Calculated properties

α-cristobalite SiO2(101) with 4.9 single silanols per nm², surface O atom (bonded to Si, and to Si of the adsorbate; 0.1 Å above the adsorbate-free surface's top heavy atom) beside the adsorbed product of the step O-Si(SiCl3)Cl2* + H2O → O-Si(SiCl3)Cl(OH)* + HCl (earlier: Si2Cl6 binds at O-H and loses Cl as HCl; SiCl3 = trichlorosilyl), coverage 0.61 per nm²
functional: r2SCAN+rVV10
remark: the product may have lower forms
O–Si bond length: 1.62 angstrom
bond length between surface O and adsorbate Si: 1.61 angstrom